α-cristobalite SiO2(101) with 4.9 single silanols per nm², band of the O-H stretch of OH bonded to Si (the lower in wavenumber of 2 such; one mode per cell) at the reacting site after the step O-Hf(C5H5)(NMe2)2* → O-HfH(C5H5)(NMe2)* + MeN=CH2 (earlier: HfCp(NMe2)3 binds at O-H and loses NMe2 as HNMe2), 1.6 nm² cell by r²SCAN+rVV10 (remark: such values missed their lab check in r2SCAN+rVV10; the product may have lower forms) → harmonic wavenumber 3459 cm-1, anharmonic wavenumber (Morse estimate) 3210 cm-1, harmonic wavenumber with D in place of H 2524 cm-1